First-principles data

With BLYP, we obtain for MnFeCoSi [F-43m] a theoretical electronic band gap of 0.00 eV.

With HSE06 hybrid DFT, we obtain for ZnO [R3m] a theoretical electronic band gap of 2.46 eV. In the lab, ZnO (P63mc) shows a band gap of 3.3 eV (298 K).